{"formula": "isolated neutral Cl–Cs atom pair", "case": "lowest-lying state found, central collision (b = 0), energy in the centre-of-mass frame", "xc": "scalar-relativistic r2SCAN", "remark": "not checked against measurements", "minimum interatomic separation R_min in a collision at 1 eV [Å]": 2.024, "minimum interatomic separation R_min in a collision at 3 eV [Å]": 1.937, "minimum interatomic separation R_min in a collision at 10 eV [Å]": 1.743, "minimum interatomic separation R_min in a collision at 30 eV [Å]": 1.475, "minimum interatomic separation R_min in a collision at 100 eV [Å]": 1.157, "minimum interatomic separation R_min in a collision at 300 eV [Å]": 0.859}
{"formula": "subsurface interstitial H under the W(110) surface", "case": "1.8 H atoms/nm², most stable site up to 2.15 Å deep", "xc": "RPBE on rescaled rev-vdW-DF2 geometries", "remark": "the same calculation in rev-vdW-DF2 missed its lab check on pure metals", "ΔE_abs for ½ H2(g) → H(abs) (exothermic negative) [eV]": 1.11, "E_rel with respect to H_ads [eV]": 1.72}
{"formula": "the aqueous equilibrium [TeOF4(OH)]⁻ + HF ⇌ [TeOF5]⁻ + H2O", "xc": "ωB97M-V/C-PCM//B3LYP-D4 with no outer waters", "remark": "not checked against measurements, and ωB97M-V/SMD's mean absolute error on binding constants is 8.1 log units", "logarithmic equilibrium constant log K at 25 °C": 1.5}
{"formula": "zinc blende GaN co-doped with 33.3% Zn and 16.7% Nb on the cation sites", "case": "zero external stress, random alloy modelled by one Ga24Zn16Nb8N48 SQS", "xc": "HSE06 on r2SCAN+rVV10 geometries", "remark": "not checked against measurements", "ΔE vs. wurtzite (B4) [meV per formula unit]": 37.4}
{"formula": "In3AlAs4", "sg": "P-43m", "case": "interstitial Ta, an ordered alloy", "xc": "HSE06", "remark": "a lower state may be missing; a charge may not be stable; a further charge may be stable; this method missed its lab check", "highest thermodynamically stable charge state [e]": 5}
{"formula": "amorphous phase of In-Ga-Zn-O with 1:3:6 cation stoichiometry", "case": "Zn atom (bonded to 4 O; 3.28 Å from the defect) at interstitial H (charge -1; as H on metal; nearest metals Ga at 1.6 Å, Ga at 2.3 Å, Zn at 2.6 Å, Zn at 3.1 Å and Zn at 3.3 Å)", "xc": "HSE06 on r2SCAN geometries", "remark": "such values missed their lab check; a learned potential made the glass; usually not the lowest form at this charge", "C_Q (e²qQ/h) of ⁶⁷Zn [MHz]": -12.1}
{"formula": "the gas-phase dissociation C2F5Cl⁻ (much stretched) → C2F5⁻ + Cl", "case": "parent molecule: chloropentafluoroethane", "xc": "ωB97M-V//ωB97X-D3(BJ)", "remark": "not checked against measurements", "reaction energy for dissociation at 0 K [eV]": 2.32}
{"formula": "polar Pca2₁ HfO2 containing Sr on 3.12% of cation sites together with compensating O-site vacancies on 1.56% of O sites", "case": "(111) thin film, 0% epitaxial strain, one Hf31SrO63 SQS supercell, lowest unconstrained path found for ferroelectric switching of 32 f.u.", "xc": "r2SCAN+rVV10", "cell volume per cation at the saddle point [Å^3]": 33.74, "calculated band-gap energy (at the transition state) [eV]": 4.30}